First-principles data

We ran r2SCAN+rVV10 on wurtzite Ga0.67Sc0.33N(0001) sandwiched between short-circuited Zr(0001) electrodes (N = 8 cation planes, ordered zigzag-chain alloy, hcp Zr electrodes strained to the film, single domain, planes counted starting at the tail-side interface of P) (remark: not checked against measurements; an interface reacted) and found that its average cation Bader charge in cation layer 7 is 1.26 e and its average cation Bader charge in cation layer 8 is -0.15 e. We ran r2SCAN+rVV10 on tetragonal (P4mm) BaTiO3(001) sandwiched between short-circuited Pt(001) electrodes (17 cation planes thick, ending in TiO2, fcc Pt strained to fit the film, abrupt single-domain model, with Sn in place of all the outermost cations at its top interface, polarized toward the top interface, reached by spontaneous reversal from the opposite polarity, planes counted from the interface that the polarization points away from) (remark: not checked against measurements) and found that its average cation Bader charge in cation layer 7 is 2.28 e, its average cation Bader charge in cation layer 8 is 1.57 e, its average cation Bader charge in cation layer 9 is 2.28 e, its average cation Bader charge in cation layer 10 is 1.57 e, its average cation Bader charge in cation layer 11 is 2.28 e and its average cation Bader charge in cation layer 12 is 1.57 e.